Within r2SCAN, BaPbPtO3 in C2/m is found to have an average nearest-neighbor distance around Pb (CN = 7) of 2.686 Å.
Ga4PbCa3O10 in P1 was studied in PBEsol, where its average nearest-neighbor distance around Pb (CN = 7) equals 2.599 Å.